DFT results

Q: What does ωB97M-V//ωB97X-D3(BJ) give for the gas-phase conversion of TaClI4 to TaCl2I3 via protonolysis by HCl with release of HI?
A: The Eckart tunnelling correction κ for the highest-energy TS at 100 °C is 1.3, the Eckart tunnelling correction κ for the highest-energy TS at 200 °C is 1.2, the Eckart tunnelling correction κ for the highest-energy TS at 300 °C is 1.1 and the Eckart tunnelling correction κ for the highest-energy TS at 400 °C is 1.1.

Q: What does DFT-HSE06 give for In on Hf's site next to Nb on Hf's site in monoclinic HfO2 [P21/c] (net spin 0 μB at charge 0 and 1 μB at charge -1) (remark: the host also self-traps holes; such values missed their lab check)?
A: The emission FWHM at 0 K for hole capture in charge state -1 is 0.56 eV.

Task: estimate the r2SCAN on r2SCAN+rVV10 geometries result for a P atom (bonded to 3 Co of the surface) of reacted PCl3 (split into P (on Co) and 3 × Cl (on Co)) on pristine Co(0001) (coverage 1.19 per nm²) (remark: other products may be lower).
Answer: net Bader charge of the phosphorus atom in the ground state -0.27 e, QTAIM charge of P in the presence of the core hole, including the hole's charge -0.59 e and change in adsorbate Bader electron population from the ground state to the core-hole state (overestimates electron transfer) 1.32

Q: What does ωB97M-V/C-PCM//B3LYP-D4 give for the aqueous cleavage of the Si-H bond of Si-H at a corner of a ten-atom cage cut from silicon and capped with H, as on a (111) face (a cluster model of silicon) by water (helped by H3PO4) (3 further explicit waters, etchant at 1 mol/L, associative path) (remark: this method missed its lab check)?
A: The Gibbs free energy barrier at 25 °C (largest rise from the reactants or any preceding minimum) is 172.7 kJ mol⁻¹ and the log₁₀(k_TST/s⁻¹) per bond (25 °C, [etchant] = 1 M) is -17.5.

Task: estimate the DFT-r2SCAN result for La on Ca's site next to Na on Ca's site in CaF2 [Fm-3m] (in its lowest form at each charge) (remark: not checked against measurements).
Answer: relaxation volume in charge state -1 with the Fermi level at the valence band maximum 15.8 Å3 and defect relaxation volume in charge state -1 at EF = E_CBM 5.0 Å3

Task: estimate the PBEsol on HSE06 geometries result for Hg on Si's site in β-Si3N4 [P63/m] (charge -1, spin 1/2, about Cs symmetry, nucleus: Si with 4 N at 1.69 to 1.73 Å, 1.69 Å from the atom with the most spin).
Answer: ∫(ρ↑ − ρ↓) dV over the atom's Voronoi cell 0.007 electrons

Q: What does ωB97X-D3(BJ) give for the exchange reaction PtF6(g) + TiCl4(g) → PtClF5(g) + TiCl3F(g)?
A: The transition-state entropy relative to the separated reactants at 298 K and 1 bar for the triplet pathway is -143.3 J/(mol K) and the ΔZPE‡ relative to separated reactants (triplet path) is -0.2 kJ mol⁻¹.

Q: What does PBEsol ΔSCF on r2SCAN geometries give for strontium at the lanthanum position paired with a vacancy on the oxygen sublattice (Sr_La–V_O) in rhombohedral perovskite LaAlO3 (charge +1, atom: O with 2 Al at 1.86 to 1.95 Å, 3 La at 2.65 to 2.70 Å and 1 Sr at 2.78 Å, 2.6 Å from the defect) (remark: such values missed their lab check)?
A: The O 1s core-level binding energy shift from the defect-free crystal is 0.26 eV.

Q: What does PBEsol on rescaled r2SCAN geometries give for S migration by the interstitial mechanism in ZrSi2 [Cmcm] (at rest S takes a site of Si and pushes that atom out) (remark: not checked against measurements)?
A: The migration energy for three-dimensional diffusion excluding zero-point energy is 2.26 eV and the 3D diffusion barrier with r2SCAN zero-point correction is 2.27 eV.

Task: estimate the DFT-HSE06 result for fluorine at an interstitial site (F_i) in ordered In0.25Al0.75P [P-43m] (an ordered alloy) (remark: a lower state may be missing; the host's gap may be too narrow; this method missed its lab check).
Answer: (+1/-1) defect level above the top of the valence band 0.57 eV and (+1/-1) defect level below the bottom of the conduction band 1.84 eV

Task: estimate the PBE0-D3(BJ)//ωB97X-D3(BJ) result for the gas-phase dissociative ionization e⁻ + SiF(NMe2)2 → SiF(NMe2) + NMe2⁺ (rearranged) + 2 e⁻ (remark: not checked against measurements).
Answer: thermochemical threshold at 0 K 7.82 eV

Task: estimate the DFT (LDA) result for N/H anion-codoped Pca21 ZrO2, N on 3.12% and H on 3.12% of the anion sublattice (stress-free, Zr32O60N2H2 cell, uniform polarization reversal through the tetragonal structure) (remark: not checked against measurements).
Answer: polarization switching barrier 30.5 meV per formula unit, energy of the polarization-reversed state with respect to the starting state, for a fixed dopant arrangement 0.1 meV per formula unit and spontaneous polarization Ps (half the switched charge along c) 52.9 μC/cm2

Q: What does r2SCAN with half a core hole give for the mean spectrum of 8 random O atoms in amorphous In-Ga-Zn-O (In:Ga:Zn = 10:1:1) (defect-free, quenched sample 6, 1 eV broadening, energy scale calibrated to ZnO's measured peak) (remark: such values missed their lab check; a learned potential made the glass)?
A: The O K-edge XANES onset energy at σ = 0.25 Mb is 531.32 eV, the spectral centroid Ec of the oxygen K-edge absorption in the range 528 to 548 eV is 538.42 eV, the O K-edge XAS peak position (1st of 2 peaks) is 533.5 eV and the hν at the 2nd of 2 O K-edge absorption maxima is 537.7 eV.

Q: What does RPBE give for a substitutional boron impurity paired with lithium at an interstitial site (B_Ge–Li_i) in diamond-cubic Ge (at the measured lattice, charge 0, C3v symmetry, local vibrational mode: the 3rd highest of 4, 2-fold degenerate) (remark: may depend on the cell's size and k-points)?
A: The harmonic frequency is 390 cm^-1.

Task: estimate the harmonic transition-state theory on rev-vdW-DF2 result for the reaction Mo(N(CH3)2)4* + O* → Mo(CH3NCH2)(N(CH3)2)3* + OH* on Mo(321) precovered with 10.8 O per nm² (1.67 nm² cell) (remark: this method missed its lab check on clean surfaces' barriers; the layer rearranges into a higher form than its reference, and a lower one may exist; may be too fast, as any rise to the separated fragments isn't counted).
Answer: log10 of the site-normalized forward rate constant in s⁻¹ at unit coverages, 200 °C 1.3, log10 of the site-normalized forward rate constant in s⁻¹ at unit coverages, 300 °C 3.4 and log10 of the site-normalized forward rate constant in s⁻¹ at unit coverages, 400 °C 4.8

Q: What does HSE06 on r2SCAN geometries give for a Zn atom (bonded to 4 O at 1.92 to 2.11 Å) in amorphous In-Ga-Zn-O (In:Ga:Zn = 5:1:6) (defect-free, quenched sample 5) (remark: such values missed their lab check; a learned potential made the glass)?
A: The ⁶⁷Zn NMR quadrupolar coupling parameter C_Q is 30.8 MHz.